First-principles data

monoclinic ordered Hf0.25Zr0.75S2 in C2/c, no. 15; MACE-MPA-0+D3(BJ) (machine-learned potential); lowest zone-center optical phonon frequency (negative if imaginary) 47.63 cm^-1